Task: estimate the DFT-PBEsol result for rhombohedral GeSi$_{7}$ (R3) (+2.4% biaxial strain in the (0001) plane).
Answer: strain along the (0001) plane normal -1.393 %

Q: What does DFT (LDA) give for a sheet of SnSSe?
A: The softest optical mode frequency at q = 0 (negative if unstable) is 141.6 cm^-1.

Q: What does SevenNet-l3i5 (machine-learned potential) give for SnSi3C2Ge2 (Cm) (-2% uniaxial strain along [001]) (remark: doubtful: it relaxed to a cell whose proportions differ from the given one's by over 8%)?
A: The E(ε) − E(0) is 2.698 meV atom⁻¹ and the uniaxial stress (tension positive) is -2.545 GPa.

Q: What does DFT-PBEsol give for tetragonal CrFePd$_{6}$ (I4mm) (remark: doubtful: it includes the strain energy of another functional's geometry)?
A: The enthalpy of formation is -0.03 eV atom⁻¹.

Task: estimate the PBE+D3(BJ) result for rhombohedral LiInNCl (R3m).
Answer: cell length a 3.474 Å, c-axis lattice parameter 17.70 Å, volumetric mass density 4.612 g/cm3 and avg. NN distance r$_{NN}$ 2.291 Å

Task: estimate the DFT-r2SCAN result for cubic Ag$_{2}$AuSn (F-43m).
Answer: D(E) averaged from about 0.2 eV below to about 0.2 eV above E$_{F}$ 0.227 states/eV per atom and average electron speed at the Fermi level 10.86 10⁵ m/s

Q: What does PET-MAD-S 1.6 (machine-learned potential) give for orthorhombic TaTi$_{3}$Si$_{4}$ (Pmmm)?
A: The bulk modulus is 139 GPa.

Q: What does DFT-PBEsol give for tetragonal Li$_{2}$AlPTe (P4/mmm) (on the lattice of Li2GaPTe)?
A: The softest optical mode frequency at q = 0 (negative if unstable) is -29.51 cm^-1.

Task: estimate the DFT (LDA) result for hexagonal close-packed silver (+2.4% biaxial strain in the (10-10) plane) (remark: doubtful).
Answer: E(ε) − E(0) 8.541 meV atom⁻¹

Task: estimate the PBE+D3(BJ) result for trigonal Hf$_{2}$ZrSe$_{6}$ (P-3m1).
Answer: volume 24.3 A^3/atom

Task: estimate the revPBE result for orthorhombic PdPb$_{2}$Zn (Pmm2) (remark: doubtful).
Answer: average electron speed at the Fermi level 7.801 10⁵ m/s

Task: estimate the DFT-PBEsol result for Co3Cu2 (P-3m1) (+3.6% uniaxial strain along [0001]).
Answer: average transverse strain -0.709 %

Q: What does DFT-PBEsol give for Ni4Cu3Sn7 (P3m1)?
A: The magnetic moment per atom is 0.02 μB/atom.

Task: estimate the rev-vdW-DF2 result for monoclinic Pd$_{2}$Se$_{3}$S (P2$_{1}$) (remark: doubtful).
Answer: D(E) averaged from about 0.4 eV below to about 0.4 eV above E$_{F}$ 0.221 states/eV per atom

Q: What does DFT-PBE give for MgCd2BeTe4 (Cm)?
A: The conduction-band effective mass is 0.11 mₑ.

Q: What does DFT-PBEsol give for cubic Rb$_{2}$AgInBr$_{6}$ (Fm-3m) (-2.4% biaxial strain in the (001) plane)?
A: The E(ε) − E(0) is 6.983 meV atom⁻¹ and the avg. in-plane stress (+ = tension) is -1.556 GPa.